Compound & Space group & Theory & Electron-phonon coupling constant \\
\hline
CuRuZr$_2$ & Fm$\bar{3}$m & linear response in PBEsol & 0.72 \\
C$_4$ErNb$_3$ & R$\bar{3}$m & linear response in r2SCAN & 0.97 \\
HLuRu & P4/mmm & linear response in PBEsol & 0.19 \\
LaPt & Cmcm & linear response in PBEsol & 0.40 \\
Th$_2$Y & I4/mmm & linear response in PBEsol & 0.62 \\
NaSb$_2$Sn$_2$ & R$\bar{3}$m & linear response in PBEsol & 0.96 \\
La$_2$Th & I4/mmm & linear response in PBEsol & 0.72 \\
Be$_2$PdRu & Fm$\bar{3}$m & linear response in PBEsol & 0.36 \\
Th4C3N & Pm-3m & linear response in PBEsol & 0.69 \\
BaP$_4$Pd$_2$ & I4/mmm & linear response in PBEsol & 0.34 \\
NaLi2P2 & I4/mmm & linear response in PBEsol & 0.28 \\
Ca4Al4Si4H3 & P3m1 & linear response in PBEsol & 0.48 \\
AlRu$_2$Si & Fm$\bar{3}$m & linear response in PBEsol & 0.32 \\
AgB$_4$Li$_2$Nb & P$\bar{6}$m2 & linear response in PBEsol & 0.26 \\
CuH$_3$Na & I4/mcm & linear response in r2SCAN & 0.48 \\
TiZnAl & Cmmm & linear response in PBEsol & 0.22 \\
ordered Ba$_{0.75}$Sr$_{0.25}$Sn$_{0.75}$Si$_{0.25}$ & Amm2 & linear response in PBEsol & 0.24 \\
Li$_2$Rh & P6/mmm & linear response in PBEsol & 0.25 \\
LaGeSi & I-4m2 & linear response in PBEsol & 0.75 \\
BaIn & Cmcm & linear response in PBEsol & 0.25 \\
AlHgLi$_2$ & F$\bar{4}$3m & linear response in PBEsol & 0.33 \\
CuGeLi$_2$ & F$\bar{4}$3m & linear response in PBEsol & 0.33 \\
CaC2-type yttrium dicarbide & - & linear response in r2SCAN & 0.57 \\
Nb2ReTc & Fm-3m & linear response in PBEsol & 0.17 \\